Calculated properties

Task: estimate the LAK on r²SCAN geometries result for an O atom (neighbours Ga at 1.87 Å (which has 4 O), Ga at 1.93 Å (3 O), Zn at 2.09 Å (5 O), Zn at 2.16 Å (4 O); 2.83 Å from the defect) at an O vacancy (charge +1; the missing O was bonded to 2 Ga and 1 Zn; nearest metals Ga at 1.9 Å, Zn at 2.2 Å, Ga at 2.7 Å, Ga at 3.1 Å and Ga at 3.3 Å) in amorphous gallium-zinc oxide (2:1 Ga:Zn) (remark: not checked against measurements; a learned potential made the glass; this form is never the stable one in HSE06).
Answer: isotropic ¹⁷O hyperfine coupling -68.0 MHz, principal ¹⁷O hyperfine value (smallest in size) -58.0 MHz, principal ¹⁷O hyperfine value (middle in size) -58.1 MHz and principal ¹⁷O hyperfine value (largest in size) -87.7 MHz